Relaxed structures from a DFT study of an O vacancy near the interface of amorphous La2O3 on amorphous SiO2

They can include metastable forms and reference structures, such as a clean host or a free molecule. Learned potentials proposed many of the starting structures, and made any amorphous part.

A periodic cell (La72O247Si70, charge +2), relaxed in HSE06:
389
Lattice="11 11 0 -11 11 0 0 0 26.0342" pbc="T T T"
La -6.095 10.519 0.026
La 4.766 10.477 0.034
O 4.725 16.791 0.135
Si 1.34 3.852 0.225
O 5.574 8.12 0.193
O -5.274 8.187 0.214
O 1.004 8.145 0.308
O 0.9 19.203 0.312
La -9.685 11.795 0.48
La 1.291 11.897 0.469
O -3.577 10.897 0.569
O 7.339 10.878 0.573
La -2.375 3.042 0.726
La -2.283 13.807 0.707
La -0.549 17.382 0.675
La -0.767 6.512 0.834
O 2.64 14.292 0.835
O 0.005 14.552 0.768
O 9.942 11.308 0.881
O -1.072 11.455 0.868
O 2.763 3.438 0.971
O 0.111 3.194 1.066
O -7.977 10.452 1.071
O 2.908 10.469 1.09
La 2.721 6.87 1.392
La 2.871 18.123 1.378
O 6.049 14.229 1.5
O -4.67 14.459 1.529
O -2.275 5.013 2.056
O -2.175 17.987 2.339
La -3.738 8.972 2.37
La 7.077 9.072 2.374
O 5.271 10.6 2.408
O -5.571 10.685 2.357
O -1.484 8.24 2.523
O 0.943 17.164 2.483
O 0.732 5.958 2.626
La -4.628 5.311 2.754
O 8.579 13.114 2.831
La -4.329 16.617 2.758
O 4.299 5.771 2.894
O 1.222 11.982 2.857
O -2.223 13.358 2.914
O 3.984 16.683 2.916
O -9.662 11.82 2.98
O 2.663 8.179 3.345
O -7.989 8.385 3.28
La 10.088 11.174 3.323
La 2.455 14.951 3.306
La 3.112 3.808 3.446
La -7.732 10.627 3.431
La -0.901 11.122 3.435
La -4.427 12.505 3.423
La 6.367 12.586 3.365
La 2.958 10.531 3.462
La -0.824 3.996 3.781
O -4.663 7.493 3.938
O 6.295 7.719 4.022
O -3.162 10.309 4.145
O 7.899 10.317 4.111
La 0.245 7.584 4.152
La -0.2 18.202 4.21
O -6.534 13.213 4.268
O 3.495 13.254 4.435
O 6.479 14.956 4.434
O -3.949 15.619 4.613
O 0.587 9.85 4.702
O 1.306 3.637 4.823
O -0.236 20.402 4.766
La -7.09 7.094 4.924
La 4.09 7.188 4.95
O 0.799 14.758 4.938
O -0.782 1.806 4.962
La -1.724 14.604 4.988
O -0.877 5.636 5.448
O -0.786 12.427 5.383
O 3.741 4.965 5.589
O 6.257 12.391 5.65
O -3.784 13.022 5.564
La 1.518 12.66 5.721
O 3.411 15.945 5.653
O -1.151 16.801 5.828
La 1.263 1.547 5.896
La -3.792 8.583 5.939
O -8.239 10.658 5.897
O 1.607 18.27 5.853
La 7.452 8.685 6.022
O 3.099 10.667 5.979
O 1.83 7.348 6.068
La 5.092 14.393 6.152
La -5.435 14.601 6.173
La 8.454 12.138 6.319
La 1.52 5.14 6.754
O -5.913 8.194 6.78
O 5.344 8.223 6.85
La 1.383 16.161 6.846
La 1.125 20.31 6.863
La 1.383 9.432 6.993
La -2.344 11.913 7.018
La -2.216 5.405 7.498
O -3.902 10.285 7.462
O 10.604 11.193 7.534
O -2.112 14.349 7.518
O -2.331 3.006 7.598
O 7.432 10.458 7.581
O -2.703 7.594 7.707
O -0.679 10.311 7.716
La 4.86 10.574 7.66
O 1.488 2.836 7.756
La -6.316 10.354 7.815
O 1.418 13.779 7.799
O -2.081 19.11 7.759
O -4.81 4.817 8.041
La -2.217 16.825 7.963
O -4.668 16.053 8.122
O -5.921 13.113 8.15
O 4.928 12.96 8.285
O -0.123 5.259 8.495
O -8.38 9.59 8.586
O 2.792 9.946 8.694
O 2.914 5.423 8.8
O -0.068 16.427 8.753
O 2.938 16.433 8.881
La -6.091 6.725 9.03
La 4.822 6.845 9.062
La 9.286 10 9.109
La -0.458 2.891 9.229
La -1.915 9.185 9.171
La 6.962 13.921 9.239
La -7.805 13.972 9.328
La -4.012 14.077 9.271
La 3.147 13.964 9.426
La -0.466 14.122 9.355
O -5.828 9.113 9.744
O 5.21 9.161 9.817
O -2.192 12.479 9.773
O -2.416 4.432 10.096
O 8.948 12.331 10.05
O -2.393 15.55 10.211
La 1.135 6.088 10.419
O -0.266 8.162 10.485
La 1.282 17.181 10.546
O 0.318 19.625 10.633
O 1.151 3.715 10.703
O -8.43 12.21 10.763
O 1.216 14.74 10.803
La -8.373 9.75 10.851
La 3.04 9.908 10.894
O 2.7 12.262 10.981
O -4.822 6.596 11.097
O 6.156 6.574 11.096
O 3.194 7.272 11.09
O 3.272 18.314 11.22
O -2.609 9.825 11.382
O 8.532 9.815 11.378
O -4.481 13.378 11.53
O -6.814 14.789 11.459
O 6.524 13.393 11.559
O 4.182 14.82 11.551
La 6.445 8.834 11.692
La -4.745 8.868 11.724
La -2.435 12.125 12.036
La -2.931 5.349 12.059
La 8.538 12.171 12.233
La -2.98 16.354 12.217
O -6.289 10.506 12.444
O 4.979 10.581 12.409
Si -5.622 14.147 12.376
Si 5.412 14.182 12.416
La 2.002 2.566 12.502
La 2.039 13.618 12.639
O -0.33 6.217 12.674
La -0.795 8.688 12.666
O -0.319 17.284 12.655
La -0.714 19.775 12.675
La 4.237 6.089 12.753
La 4.289 17.087 12.846
O 0.022 12.481 12.911
O 0.043 1.489 13.049
O 1.54 9.623 12.952
O -9.487 9.741 13.106
O -2.143 3.387 13.224
O 1.966 5.02 13.202
O -2.183 14.322 13.22
O -5.018 15.418 13.159
O 6.055 15.455 13.164
O 1.967 16.093 13.232
O -6.427 13.068 13.332
O -2.828 7.607 13.385
O 4.645 13.105 13.415
O -2.813 18.6 13.359
Si -6.328 11.468 13.71
Si 4.772 11.492 13.7
Si 0.595 5.587 13.847
Si 0.574 16.637 13.847
O -5.322 7.706 13.916
O 5.692 7.668 13.86
O -1.522 10.725 13.872
O 9.494 10.723 13.982
O 3.307 11.178 14.334
Si -0.406 11.785 14.326
Si 2.038 10.146 14.384
Si -0.413 0.805 14.459
Si -8.986 10.223 14.547
O -7.723 11.255 14.515
Si 7.126 7.725 14.595
Si -3.874 7.764 14.625
O -4.971 11.32 14.612
O -0.259 15.475 14.63
Si -1.548 3.507 14.712
O -0.222 4.462 14.695
O 6.071 11.333 14.676
Si -1.545 14.458 14.688
O 0.974 6.798 14.919
O 0.93 17.83 14.945
O 0.854 11.044 15.074
O -1.011 13.019 15.236
O -1.104 2.048 15.295
O 2.529 8.868 15.269
O -10.178 11.092 15.262
O 3.544 6.324 15.418
O -8.513 8.906 15.382
O 7.336 9.126 15.39
O -3.669 9.179 15.406
O 3.515 17.375 15.441
O -2.72 4.141 15.656
O -3.574 6.628 15.743
Si 2.257 7.35 15.726
O -2.7 15.069 15.676
O -3.562 17.55 15.672
Si 2.209 18.373 15.766
Si -4.34 10.55 15.902
Si 6.713 10.505 15.921
O -5.329 15.742 16.201
O 5.653 15.801 16.189
Si -3.744 5.163 16.374
Si -3.73 16.111 16.37
Si 4.26 5.401 16.61
Si 4.235 16.434 16.615
O 7.849 11.377 16.673
O -3.238 11.462 16.668
O 5.499 10.217 16.944
O -5.567 10.275 16.921
O 3.149 4.29 17.008
O 3.128 15.301 16.955
O 2.129 7.369 17.34
O 2.065 18.331 17.378
O 0.98 13.878 17.726
O 1.003 2.863 17.779
O 4.508 6.419 17.842
O 4.46 17.416 17.877
O -3.369 5.16 17.963
Si -2.736 12.169 18.027
Si 8.323 12.151 18.003
O -3.358 16.163 17.961
O -1.072 1.323 18.128
O -1.126 12.348 18.101
O 7.61 13.596 18.134
Si 2.402 3.526 18.223
O -3.436 13.613 18.238
Si 2.39 14.524 18.169
Si 3.363 7.43 18.405
Si 3.311 18.433 18.423
O -7.116 8.917 18.53
Si -5.844 9.889 18.456
Si 5.219 9.872 18.486
O 3.947 8.904 18.564
O 3.416 13.364 18.613
O -7.582 13.375 18.71
Si -0.241 13.544 18.744
Si -0.222 2.533 18.791
O -1.212 3.815 18.93
Si -2.83 3.932 18.87
O -1.214 14.833 18.921
Si -2.831 14.96 18.912
O -4.509 9.15 19.049
O 6.547 9.159 19.126
O -6.193 11.215 19.318
O 4.856 11.231 19.282
O -3.159 11.333 19.33
O 7.869 11.365 19.325
O 1.962 4.533 19.422
O 1.977 15.523 19.385
O 2.887 6.919 19.833
Si 3.774 12.305 19.775
Si -7.242 12.302 19.863
O 2.843 17.937 19.859
Si -3.426 9.907 19.99
Si 7.646 9.952 20.02
O -1.987 9.204 20.236
O 0.372 13.154 20.201
O 0.36 2.155 20.266
O 9.093 9.259 20.255
O 2.44 11.529 20.25
O -3.372 4.032 20.389
O -8.577 11.544 20.371
O -3.318 15.111 20.451
Si 2.491 16.523 20.539
Si 2.516 5.534 20.556
O 4.392 13.176 20.996
O 3.831 4.809 21.137
O 0.055 10.779 21.134
Si 1.108 11.986 21.056
O -6.605 13.156 21.091
O 3.818 15.826 21.125
O 0.261 8.176 21.192
Si -9.901 12.03 21.18
O 0.361 19.235 21.211
Si -0.767 9.411 21.299
O 0.045 21.825 21.336
O -4.202 10.122 21.385
O 6.92 10.23 21.426
Si -0.727 20.415 21.373
O 1.452 16.919 21.731
O 1.51 5.967 21.758
Si -6.606 14.537 21.927
Si 4.395 14.53 21.866
Si -3.547 3.83 21.971
Si -3.539 14.818 22.016
Si 1.317 7.522 22.228
O 2.793 8.23 22.154
Si 1.337 18.468 22.25
O 2.869 19.045 22.273
O -5.112 14.887 22.384
O 5.878 14.872 22.353
O 1.637 12.507 22.502
O -3.017 13.341 22.485
O 8.015 13.392 22.506
O -9.361 12.611 22.601
O -2.858 5.043 22.77
O -1.446 9.45 22.759
O -1.47 20.281 22.794
Si -4.681 10.004 22.883
Si 6.318 10.118 22.878
O -2.826 15.945 22.926
O 4.748 9.771 22.977
O -6.229 9.621 23.135
O 3.517 14.288 23.212
Si 3.815 8.496 23.35
O -7.472 14.354 23.293
Si -7.133 8.314 23.49
O -4.559 11.44 23.616
O 6.415 11.541 23.634
O 4.793 7.276 23.719
O 0.847 7.809 23.744
O -3.806 8.903 23.673
O 7.116 8.985 23.713
Si 2.45 13.148 23.748
O 0.805 18.749 23.754
O -6.135 7.115 23.877
Si -2.217 8.683 23.92
Si -3.454 12.611 23.873
Si 7.546 12.692 23.898
Si -8.522 13.212 23.86
O -1.887 7.123 24.017
Si -2.318 19.663 23.986
Si -2.636 5.685 24.231
O -2.102 18.085 24.212
Si -2.866 16.651 24.375
O -2.163 11.911 24.603
O 8.799 11.953 24.65
O 1.342 13.949 24.65
O 3.026 8.848 24.735
O -10.047 10.333 24.735
O 1.383 2.933 24.843
O -7.982 8.65 24.842
O 0.845 10.35 24.817
O 3.335 12.287 24.79
Si 1.333 8.861 24.945
O -7.601 12.333 24.858
O -4.074 13.634 24.923
O 6.925 13.757 24.905
O -4.374 16.914 24.907
Si 1.325 19.82 24.923
O -4.033 6.061 24.989
O -1.757 4.855 25.249
Si 5.343 6.881 25.21
Si -5.404 6.86 25.329
O -1.86 9.311 25.372
O 9.091 9.34 25.39
O -2.113 15.897 25.558
La 4.81 14.517 25.718
La -6.076 14.597 25.793
O 1.545 16.477 25.774
O 4.33 5.831 25.888
Si -2.146 10.837 25.878
Si 8.783 10.864 25.902
O 1.248 5.414 26.016
Si 1.376 14.92 26.017

A periodic cell (La72O247Si70, charge +1, net moment 1 μB), relaxed in HSE06:
389
Lattice="11 11 0 -11 11 0 0 0 26.0342" pbc="T T T"
Si 1.379 3.821 0.095
O 4.647 5.71 0.072
La -6.056 10.519 0.088
La 4.827 10.46 0.067
O -5.29 8.169 0.207
O 1.074 19.37 0.24
O 0.943 8.095 0.339
O 5.614 8.115 0.289
La 1.312 11.937 0.449
O 7.389 10.722 0.545
La -9.677 11.847 0.521
O -3.573 10.939 0.592
La -0.575 17.781 0.731
La -2.337 2.915 0.786
La -2.2 13.998 0.805
O 0.114 14.313 0.826
O 2.692 14.461 0.777
O 0.092 3.233 0.881
O 2.723 3.293 0.91
La -0.699 6.315 0.869
O 9.951 11.381 0.852
O -1.043 11.474 0.912
O -7.943 10.528 1.117
O 2.937 10.49 1.08
La 2.776 6.895 1.351
La 2.882 18.231 1.393
O -4.774 14.275 1.54
O 5.987 14.346 1.554
O -2.242 4.823 2.183
La -3.673 8.995 2.385
O 5.301 10.649 2.421
O -5.544 10.681 2.421
O -1.552 19.329 2.444
O -1.585 7.91 2.455
La 7.148 9.043 2.501
O 0.941 17.376 2.475
O 0.914 5.985 2.578
La -4.673 16.401 2.71
La -4.537 5.364 2.81
O 4.066 5.61 2.933
O 1.308 12.053 2.91
O 8.41 12.939 2.854
O 4.05 16.745 2.92
O -9.711 11.868 3.026
O -2.225 13.309 2.994
La 2.483 15.062 3.213
O 2.792 8.173 3.311
O -7.955 8.465 3.303
La 10.038 10.937 3.303
La 2.717 3.741 3.421
La 2.947 10.462 3.432
La -0.849 11.237 3.446
La -4.464 12.565 3.421
La 6.16 12.646 3.352
La -7.733 10.723 3.493
O -4.631 7.531 3.96
O 6.283 7.511 3.983
La 0.147 7.48 4.109
La -1.408 3.846 4.182
O -3.003 10.242 4.168
O -6.728 13.193 4.204
O 3.686 13.472 4.319
La -0.161 18.386 4.254
O 7.887 10.124 4.445
O -4.17 15.309 4.485
O -4.097 4.112 4.574
O 0.571 9.731 4.552
O 0.943 3.615 4.884
La -7.029 7.191 4.924
La -1.746 14.729 4.929
O 0.845 14.967 4.925
O 0.03 20.598 4.94
O -0.961 1.601 4.98
La 3.989 7.072 4.961
O -0.651 12.515 5.386
O 3.526 4.852 5.583
O -1.076 5.768 5.585
O 6.199 12.431 5.625
La 1.652 12.822 5.634
O -3.937 12.877 5.654
O -1.547 17.024 5.693
O 3.587 16.045 5.763
La 1.1 1.456 5.87
O 3.01 10.792 5.925
O 1.661 18.319 5.927
O 1.764 7.325 6.033
La -3.691 8.53 5.96
O -8.16 10.701 6.012
La 7.396 8.454 6.092
La -5.652 14.459 6.106
La 5.263 14.501 6.186
La 8.312 11.929 6.322
O -5.842 8.232 6.74
La 1.378 5.108 6.755
O 5.213 8.143 6.845
La 1.292 9.443 6.884
La -2.294 11.898 6.919
La 1.558 16.225 6.895
La 1.247 20.338 7
O -3.839 10.271 7.442
O -2.047 14.378 7.436
O -0.852 10.056 7.548
O -2.356 2.939 7.557
O 7.3 10.326 7.615
La 4.8 10.535 7.63
O 1.458 2.793 7.723
La -2.318 5.374 7.674
O 10.641 11.221 7.701
La -6.221 10.393 7.817
O 1.502 13.827 7.771
O -2.126 19.073 7.924
O -3.101 7.474 7.98
La -2.218 16.814 7.972
O 6.208 15.753 8.098
O -4.714 16.004 8.084
O -5.972 13.05 8.171
O 4.946 12.937 8.259
O -0.169 5.191 8.555
O 2.703 9.908 8.633
O -8.2 9.518 8.681
O -0.02 16.456 8.71
O 2.855 5.389 8.799
O 3.008 16.477 8.928
La -5.896 6.785 8.98
La 4.747 6.802 9.042
La -4.003 14.042 9.14
La -0.466 2.761 9.168
La -2.128 9.182 9.175
La 9.316 9.951 9.185
La 6.985 13.781 9.27
La -7.853 13.956 9.308
La -0.423 14.137 9.278
La 3.215 13.999 9.413
O -5.527 9.071 9.701
O -2.131 12.445 9.672
O 5.121 9.157 9.809
O -2.479 4.378 10.1
O 8.895 12.3 10.091
O -2.384 15.5 10.167
La 1.061 6.04 10.417
O -0.421 8.105 10.484
La 1.341 17.179 10.536
O 0.256 19.758 10.609
O 1.094 3.668 10.7
La 3.004 9.902 10.835
O -8.478 12.204 10.773
O 1.242 14.768 10.762
La -8.437 9.782 10.914
O 2.708 12.271 10.929
O 6.124 6.561 11.065
O 3.151 7.246 11.077
O -4.838 6.58 11.156
O 3.241 18.399 11.32
O 8.491 9.812 11.437
O -2.645 9.873 11.411
O -4.491 13.406 11.439
O -6.862 14.778 11.447
O 6.51 13.358 11.595
O 4.183 14.813 11.576
La 6.4 8.822 11.66
La -4.751 8.869 11.783
La -2.409 12.163 11.956
La -2.942 5.326 12.06
La -3.02 16.336 12.152
La 8.521 12.153 12.29
Si -5.635 14.14 12.318
O -6.352 10.485 12.44
O 4.961 10.573 12.399
Si 5.408 14.17 12.442
La 1.97 2.571 12.502
La -0.827 8.691 12.634
La 2.049 13.621 12.599
O -0.281 17.322 12.629
La 4.204 6.077 12.728
O -0.357 6.193 12.684
La -0.749 19.774 12.7
La 4.3 17.093 12.847
O 1.528 9.629 12.917
O 0.021 12.51 12.862
O 0.03 1.469 13.096
O -5.034 15.409 13.111
O 1.947 5.013 13.201
O -9.545 9.746 13.152
O -2.198 14.342 13.192
O 6.061 15.433 13.191
O 1.964 16.078 13.235
O -2.155 3.371 13.258
O -6.403 13.05 13.294
O -2.833 7.583 13.381
O 4.624 13.094 13.429
O -2.834 18.568 13.351
Si -6.357 11.459 13.699
Si 4.763 11.479 13.694
O 5.668 7.665 13.835
O -1.54 10.773 13.823
Si 0.58 16.659 13.834
Si 0.577 5.574 13.852
O -5.313 7.677 13.985
O 9.484 10.704 14.04
O 3.303 11.158 14.334
Si -0.414 11.817 14.277
Si 2.018 10.149 14.353
Si -0.423 0.79 14.507
O -7.762 11.29 14.503
Si -3.847 7.747 14.644
Si 7.1 7.715 14.578
Si -9.006 10.235 14.575
O -5.018 11.264 14.612
O -0.299 15.531 14.615
Si -1.549 3.494 14.739
O -0.216 4.437 14.709
O 6.077 11.333 14.661
Si -1.561 14.487 14.659
O 0.953 6.784 14.925
O 0.949 17.845 14.941
O 0.839 11.065 15.026
O -0.993 13.057 15.195
O -1.12 2.036 15.335
O 2.482 8.871 15.252
O -10.189 11.086 15.322
O 3.533 6.344 15.406
O -8.483 8.921 15.385
O 7.31 9.117 15.378
O -3.602 9.183 15.379
O 3.523 17.375 15.437
O -2.705 4.138 15.695
Si 2.234 7.354 15.717
O -2.728 15.067 15.653
O -3.6 17.552 15.673
O -3.517 6.637 15.783
Si 2.23 18.386 15.762
Si -4.298 10.54 15.878
Si 6.69 10.495 15.918
O -5.354 15.738 16.192
O 5.679 15.823 16.192
Si -3.72 5.171 16.402
Si -3.754 16.107 16.357
Si 4.236 5.408 16.593
O -3.201 11.523 16.556
Si 4.267 16.465 16.617
O 7.803 11.349 16.73
O 5.439 10.213 16.902
O 3.11 4.306 16.966
O -5.44 10.213 16.973
O 3.172 15.339 17.004
O 2.111 7.377 17.332
O 2.1 18.359 17.376
O 1.013 13.925 17.718
O 1.001 2.847 17.763
O 4.48 6.41 17.84
O 4.515 17.48 17.849
Si -2.683 12.177 17.936
O -3.37 16.146 17.945
O -3.367 5.154 17.997
O -1.078 12.383 18.012
Si 8.296 12.134 18.053
O -1.094 1.304 18.153
Si 2.403 3.519 18.192
O -3.41 13.593 18.234
O 7.597 13.586 18.177
Si 2.421 14.548 18.196
Si 3.339 7.427 18.401
Si 3.352 18.469 18.413
Si -5.774 9.882 18.508
Si 5.2 9.868 18.453
O 3.934 8.896 18.567
O -7.083 8.954 18.553
O -7.542 13.385 18.633
O 3.427 13.364 18.623
Si -0.218 13.562 18.712
Si -0.221 2.519 18.781
O -1.205 3.804 18.924
Si -2.824 3.924 18.898
O -1.2 14.842 18.896
Si -2.82 14.953 18.897
O 6.557 9.162 19.034
O -4.503 9.127 19.212
O -3.061 11.25 19.18
O 4.853 11.222 19.269
O -6.111 11.253 19.295
O 1.987 4.508 19.414
O 7.851 11.366 19.395
O 2.002 15.52 19.432
O 2.85 6.92 19.827
Si -7.187 12.329 19.8
Si 3.788 12.305 19.784
O 2.891 17.939 19.837
Si -3.335 9.928 20.012
Si 7.624 9.908 20.005
O 0.391 2.158 20.247
O 9.088 9.232 20.202
O 0.371 13.137 20.168
O -1.919 9.185 20.271
O 2.454 11.54 20.278
O -8.524 11.554 20.271
O -3.335 4.03 20.427
O -3.294 15.116 20.437
Si 2.519 5.523 20.55
Si 2.558 16.541 20.55
O -6.562 13.197 21.02
O 4.429 13.178 20.992
O 3.859 4.839 21.125
Si -9.844 12.007 21.103
Si 1.113 12.007 21.069
O 3.906 15.843 21.091
O 0.364 8.2 21.212
O 0.068 10.795 21.193
O 0.357 19.201 21.158
O 0.111 21.791 21.194
Si -0.709 9.396 21.348
Si -0.705 20.412 21.288
O 6.843 10.044 21.403
O -3.98 10.366 21.421
O 1.504 5.928 21.755
O 1.562 16.969 21.765
Si 4.434 14.538 21.857
Si -6.564 14.555 21.891
Si -3.515 3.834 22.01
Si -3.495 14.847 22.012
O -8.091 8.181 22.16
Si 1.403 18.54 22.205
Si 1.358 7.479 22.267
O 2.877 8.095 22.254
O -5.075 14.904 22.365
O 5.908 14.855 22.386
O -9.281 12.539 22.527
O 1.631 12.571 22.499
O -2.954 13.384 22.492
O 8.05 13.407 22.559
O -1.431 20.388 22.721
O -2.854 5.067 22.803
O -1.388 9.368 22.803
O -6.156 9.759 22.901
Si 6.342 10.036 22.902
Si -4.6 10.169 22.862
O -2.781 15.984 22.898
O 4.792 9.648 23.14
O -7.434 14.321 23.241
O 3.525 14.337 23.182
Si -7.058 8.486 23.342
Si 3.857 8.363 23.487
O 6.428 11.509 23.55
O -3.796 9.038 23.687
O 7.217 8.973 23.749
O -4.539 11.57 23.672
Si 2.447 13.222 23.743
O 0.91 18.893 23.704
O -6.077 7.283 23.759
O 0.843 7.768 23.766
Si -8.471 13.152 23.796
O 4.826 7.144 23.88
Si 7.551 12.64 23.91
Si -3.379 12.705 23.912
Si -2.195 19.687 23.925
Si -2.231 8.72 23.987
O -1.9 18.118 24.047
O -2.017 7.142 24.165
Si -2.734 5.681 24.294
Si -2.661 16.701 24.34
O 8.797 11.865 24.621
O -2.114 11.957 24.624
O 1.35 14.054 24.617
O 1.419 2.902 24.725
O -7.868 8.876 24.706
O -9.985 10.489 24.674
O 3.021 8.72 24.84
O 0.894 10.317 24.842
O -7.527 12.327 24.818
O 3.318 12.354 24.789
Si 1.443 19.988 24.839
O -3.947 13.78 24.939
O -4.201 5.956 24.969
Si 1.316 8.81 24.99
O 6.912 13.639 24.974
O -4.103 17.072 24.98
O -1.886 4.83 25.317
Si 5.516 6.836 25.337
Si -5.503 6.902 25.252
O 9.259 9.306 25.345
O -1.851 9.382 25.407
O -1.827 15.986 25.485
La 4.832 14.605 25.692
La -6.094 14.436 25.759
O 1.4 5.387 25.909
Si 8.836 10.796 25.892
Si -2.134 10.908 25.913
O 1.302 16.551 25.856
Si 1.329 14.979 26.019
O 4.479 16.887 25.974
